Computed values

| formula | symmetry | functional | calculated E_g(300 K) [eV] |
|---|---|---|---|
| K2S3Zr | No. 36 | HSE06's gap, shifted by Allen-Heine-Cardona theory (PBEsol) and a learned potential's expansion (of a structure that only it relaxed) | 2.41 |